[DFT-LDA] B8As7P (P3m1, #156) (remark: doubtful: it includes the strain energy of another functional's geometry): mixing energy relative to BP and BAs in the P63mc structure = 5.645 meV/atom
[RPA@r²SCAN] B2AsP (Cm, #8): mixing energy relative to BP and BAs in the P63mc structure = 19.35 meV/atom